Simulation summary

| Formula | Space group | Case | Theory | Calculated energy band gap [eV] |
|---|---|---|---|---|
| V₆ZnAu | Pm3̄ | - | HSE06 hybrid DFT | 0.0 |
| LaSeCl | Pnma | - | HSE06 hybrid DFT | 2.1 |
| Cs₂Na₃LiAsP | Pm | - | GGA-PBEsol | 0.3 |
| CdHgSe₂ | P3m1 | superlattice with 4/4 periodicity | HSE06 hybrid DFT | 0.4 |